- lead(II) selenide, 2D sheet, +1.2% biaxial strain in its plane: HSE06@PBE calculated Eg 1.67 eV